| Crystal | Case | Method | Remark | Result |
|---|---|---|---|---|
| gas-phase dissociative ionization e⁻ + ZnCl2(NHMe2) → ZnCl(NHMe2)⁺ + Cl + 2 e⁻ | - | CCSD(T)//ωB97X-D3(BJ) | not checked against measurements | 0 K thermochemical threshold energy 10.49 eV |
| antipolar orthorhombic (Pbca) Hf0.5Zr0.5O2 with Er on 6.25% of the cation sites and compensating vacancies on 1.56% of the O sites | clamped to the polar phase's (111) plane at +2% biaxial strain, in its own lowest orientation, one quasi-random Hf15Zr15Er2O63 cell | DFT-PBEsol | not checked against measurements | shortest lattice parameter of the pseudocubic cell 5.072 Å; intermediate-length cell edge in the pseudocubic setting 5.124 Å; longest cell edge in the pseudocubic setting 5.280 Å |
| dissociation of adsorbed SiH3CH3 into adsorbed SiH2CH3 and H on the I-covered, Si-terminated TaSi2(10-12) surface (6.5 I nm⁻²) | slab cell with a surface area of 1.53 nm² | harmonic transition-state theory on RPBE//rev-vdW-DF2 | the surface itself rearranges; an adsorbed state may be short-lived; the barrier may be far too high, as the path may not begin at the reactant's lowest pose; the layer rearranges into a higher form than its reference, and a lower one may exist; the search may have missed a lower arrangement of the layer; the barrier may be far too high, as the top wasn't joined to the reactant; getting through the layer probably has a higher barrier; no saddle, as the path falls straight to the products; the reactant is unbound in this method, so this means little | log10 of the forward rate coefficient in s⁻¹ at 200 °C -11.6; log10 of the forward rate coefficient in s⁻¹ at 300 °C -7.9; log10 of the forward rate coefficient in s⁻¹ at 400 °C -5.3 |
| amorphous In-Zn oxide (In:Zn = 1:3) | O atom (bonded to 1 In and 3 Zn; 2.63 Å from the defect) at two interstitial H from a split H2 (charge 0; as one H on metal and a hydroxyl; the metals nearest to either H are Zn at 1.6 Å, Zn at 2.3 Å, Zn at 2.4 Å, Zn at 2.4 Å and Zn at 2.6 Å) | DFT-r2SCAN | not checked against measurements; a learned potential made the glass; with the core hole its sign may differ | O 1s XPS binding energy shift (initial-state approximation) referenced to the mean of all O sites in the defect-free film -0.15 eV; initial-state O 1s core-level binding energy shift relative to the same atom in the defect-free structure -0.39 eV |
| the reaction H2* → 2 H* on Ir(111) precovered with 7.8 Cl per nm² | 1.03 nm² cell | r2SCAN+rVV10//rev-vdW-DF2 | not checked against measurements; the search may have missed a lower arrangement of the layer | ΔEr (each adsorbed species calculated separately) -0.05 eV |
| P42/nmc tetragonal ZrO2:(Y,Cl), Y on 6.25% of cation sites, Cl on 3.12% of anion sites | relaxed lattice parameters and positions (zero stress), one Zr30Y2O62Cl2 SQS, no configurational averaging | r2SCAN+rVV10 | not checked against measurements; the tetragonal cell is distorted, and is tetragonal only on average | bulk modulus (Voigt–Reuss–Hill average) 175 GPa; shear modulus (Voigt–Reuss–Hill average) 48 GPa |
| Si-terminated CoSi2(111)/Ru(0001) coincidence interface with Cu on the Co site | A = 0.86 nm² per solute, coincidence lattice of 7:13 surface meshes, azimuthal rotation 5.2°, Ru strained by 2% and 2% | DFT-r2SCAN | this method missed its lab check; an idealized interface, with no sites tried inside the Ru; the conductor would break within itself first | free-surface minus interface segregation energy per solute atom (Rice-Wang, negative = embrittling), with the solute on the CoSi2 fracture surface -0.35 eV; segregation-induced change in W_sep per unit area (solute staying on the CoSi2 fracture surface) -0.07 J/m² |
| reactant complex for gas-phase abstraction from Al(C2H5)3 by NH2 to give Al(C2H4)(C2H5)2 and NH3 | calculated as a doublet | r2SCAN-D4//ωB97X-D3(BJ) | not checked against measurements | ΔH(298 K) relative to separated reactants -177.5 kJ mol⁻¹ |